Simulation summary

According to r²SCAN, the (0 0 1) Sc₁₇RuTaMo₂O₃₆ surface (P1) (remark: may be polar) has a surface energy per unit area of 0.93 J/m^2.